Computed values

ωB97M-V/C-PCM//B3LYP-D4 with no outer waters run on ligand substitution in aqueous medium ([WO(OH)3(H2O)2] + C2H2O4 ⇄ [WO(C2O4)(OH)(H2O)2] + 2 H2O), ligand, in any protonation state: oxalate (remark: not checked against measurements, and ωB97M-V/SMD's mean absolute error on binding constants is 9.3 log units) finished: log10 equilibrium constant (25 °C) = 9.1
PBE0-D3(BJ)/SMD//B3LYP-D4 with 12 explicit outer waters run on ligand substitution in aqueous medium ([Zr(OH)4(H2O)2] + C7H5NO4 ⇄ [Zr(C7H3NO4)(OH)2(H2O)2] + 2 H2O), ligand, in any protonation state: dipicolinate (remark: not checked against measurements, and ωB97M-V/SMD's mean absolute error on binding constants is 2.5 log units) finished: log10 equilibrium constant (25 °C) = 17.9
r²SCAN-D4/SMD//B3LYP-D4 with 12 explicit outer waters run on the aqueous equilibrium [Zr(H2PO4)(OH)(H2O)6]²⁺ + H3PO4 ⇌ [Zr(H2PO4)2(H2O)6]²⁺ + H2O, ligand, in any protonation state: phosphate (remark: not checked against measurements, and ωB97M-V/SMD's mean absolute error on binding constants is 2.5 log units) finished: log10 equilibrium constant (25 °C) = 0.6
PBE0-D3(BJ)/SMD//B3LYP-D4 with no outer waters run on the aqueous equilibrium [Zr(OH)2(H2O)6]²⁺ + C6H6O3 ⇌ [Zr(C6H5O3)(OH)(H2O)4]²⁺ + 3 H2O, ligand, in any protonation state: maltolate (remark: not checked against measurements, and ωB97M-V/SMD's mean absolute error on binding constants is 9.3 log units) finished: log10 equilibrium constant (25 °C) = 12.9
PBE0-D3(BJ)/SMD//B3LYP-D4 with no outer waters run on ligand substitution in aqueous medium ([Zr(OH)4(H2O)2] + C9H7NO ⇄ [Zr(C9H6NO)(OH)3(H2O)] + 2 H2O), ligand, in any protonation state: 8-hydroxyquinolinate (remark: not checked against measurements, and ωB97M-V/SMD's mean absolute error on binding constants is 9.3 log units) finished: log10 equilibrium constant (25 °C) = 8.0
r²SCAN-D4/SMD//B3LYP-D4 with no outer waters run on ligand substitution in aqueous medium ([Pt(OH)4(H2O)2] + C2H8N2 ⇄ [Pt(C2H8N2)(OH)4] + 2 H2O), ligand, in any protonation state: ethylenediamine (remark: not checked against measurements, and ωB97M-V/SMD's mean absolute error on binding constants is 9.3 log units) finished: log10 equilibrium constant (25 °C) = 29.2
PBE0-D3(BJ)/SMD//B3LYP-D4 with 12 explicit outer waters run on ligand substitution in aqueous medium ([Zr(C5H7O2)(OH)3(H2O)] + C5H8O2 ⇄ [Zr(C5H7O2)2(OH)2] + 2 H2O), ligand, in any protonation state: acetylacetonate (remark: not checked against measurements, and ωB97M-V/SMD's mean absolute error on binding constants is 2.5 log units) finished: log10 equilibrium constant (25 °C) = 5.4
ωB97M-V/C-PCM//B3LYP-D4 with no outer waters run on conversion of [Ge(C2O4)(OH)3(H2O)]⁻ by C2H2O4 into [Ge(C2O4)2(OH)(H2O)]⁻ plus 2 H2O in aqueous solution, ligand, in any protonation state: oxalate (remark: not checked against measurements, and ωB97M-V/SMD's mean absolute error on binding constants is 9.3 log units) finished: log10 equilibrium constant (25 °C) = 8.8
PBE0-D3(BJ)/SMD//B3LYP-D4 with no outer waters run on the aqueous equilibrium [TaF(OH)5]⁻ + HF ⇌ [TaOF2(OH)2(H2O)]⁻ + H2O (remark: not checked against measurements, and ωB97M-V/SMD's mean absolute error on binding constants is 9.3 log units) finished: log10 equilibrium constant (25 °C) = 10.6